Calculations on HgTe (F-43m) (temperature: 300) with HSE06 hybrid DFT (remark: without scattering by electrons) yield a κ$_L$ along the highest-κ$_L$ direction (BTE, HSE06, 300 K) of 2.47 W/m-K, a κ$_L$,avg (300 K, isotopically pure, BTE, HSE06) of 2.48 W/m-K, an aa component of the lattice thermal conductivity tensor at 300 K (phonon Boltzmann equation, DFT-HSE06) of 2.47 W/m-K, a lattice thermal conductivity κ$_b$ at 300 K from HSE06 BTE calculations of 2.47 W/m-K and a HSE06 κ$_{ph}$(300 K) along the crystallographic c axis from the Peierls–Boltzmann equation of 2.47 W/m-K. Experimentally, it has a thermal conductivity of 2 W/(m K) (298 K, undoped) and a thermal conductivity of 0.02 W/(cm K). Calculations on Li$_2$SnSe$_3$ (Cc) with HSE06 hybrid DFT yield a κ$_L$ along the highest-κ$_L$ direction (BTE, HSE06, 300 K) of 4.03 W/m-K. Calculations on ZnTiNb2O8 (P2) with HSE06 hybrid DFT yield a κ$_L$ along the highest-κ$_L$ direction (BTE, HSE06, 300 K) of 4.41 W/m-K. Calculations on Cu$_2$MgSiSe$_2$S$_2$ (C2) with HSE06 hybrid DFT yield a κ$_L$ along the highest-κ$_L$ direction (BTE, HSE06, 300 K) of 4.48 W/m-K.